Task: estimate the r²SCAN+rVV10 result for the (0001) surface plane of HgIn2Se2 (space group R-3m).
Answer: semilocal electron affinity 4.70 eV and semilocal ionisation energy 5.45 eV

Task: estimate the r²SCAN+rVV10 result for the (010) surface plane of monoclinic fergusonite LuNbO4.
Answer: semilocal electron affinity 3.80 eV and semilocal ionisation energy 7.86 eV

Q: What does r²SCAN+rVV10 give for the (100) surface plane of GaAlN2 (space group Pna2_1)?
A: The semilocal electron affinity is 2.62 eV and the semilocal ionisation energy is 6.21 eV.

Q: What does r2SCAN give for the (0001) surface plane of Li3LuO3 (space group R-3)?
A: The semilocal electron affinity is -1.08 eV and the semilocal ionisation energy is 4.00 eV.